Simulation summary

## ScPd5S (space group P4/mmm), neutral S vacancy, 28-atom cell
r2SCAN+rVV10+SOC results
DOS near EF (about ±0.4 eV): 0.348 states/eV per atom

## Bi2IrLiO6 (space group R3, rhombohedral), neutral native O interstitial (O(i)), 30-atom simulation cell
DFT (LDA) results
DOS near EF (about ±0.4 eV): 0.387 states/eV per atom

## B3NPAs (space group Cm, monoclinic), neutral B vacancy defect (VB) (next to 2 N), 24-atom supercell, elemental reference states
MACE-MPA-0 (machine-learned potential) results
remark: doubtful: it relaxed to a cell whose proportions differ from the given one's by over 8%
ΔEf: 1.78 eV

## AuYMg2 (space group F-43m, cubic), neutral Mg antisite on the Y site (MgY), 32-atom simulation cell
DFT-HSE06 results
DOS near EF (about ±0.4 eV): 0.395 states/eV per atom